Calculated properties

orthorhombic TiCo2PtAl2 (space group Amm2, #38) by PET-OMat-S (machine-learned potential) => volume 13.3 Å³/atom
orthorhombic nitrogen (space group Immm, #71) by r2SCAN+D3(BJ) (remark: doubtful) => hole mass (harmonic mean over directions) 5.628 m_e
cubic RbPbRhF6 (space group F-43m, #216) by PET-MAD-S 1.6 (machine-learned potential) (remark: without LO-TO splitting) => highest zone-center phonon frequency 536 cm-1
orthorhombic Ag7Cu (space group Cmmm, #65) by DFT (r2SCAN) (remark: without LO-TO splitting) => highest zone-center phonon frequency 171 cm-1
Sc3Rh2Pt (space group P4/mmm) by hybrid DFT (HSE06) => elastic constant C11 119.6 GPa, elastic constant C12 209.5 GPa, elastic constant C13 132.6 GPa, elastic constant C33 168.8 GPa, elastic constant C44 56.04 GPa
trigonal Eu2O2Se (space group P-3m1, #164), with the lattice vectors of Eu2O2S by DFT (PBEsol) => net magnetic moment 2.40 μB/atom
orthorhombic SbNS2Cl6 (space group Immm, #71), under an applied pressure of 2 GPa by HSE06+D3 => calculated smallest direct gap 2.653 eV
orthorhombic CsGaSe2 (space group Immm, #71), under an applied pressure of 8 GPa by DFT (r2SCAN) => onset of strong absorption (10 per μm) 3.441 eV, reflectance at 589 nm 19.21 %, refractive index at 589 nm 2.561, extinction coefficient at 589 nm 0.000, refractive index at 193 nm 2.499, extinction coefficient at 193 nm 1.907